First-principles data

r2SCAN+rVV10 predicts that Sc2SiSe (space group Cmcm) has an incompressibility of 96 GPa.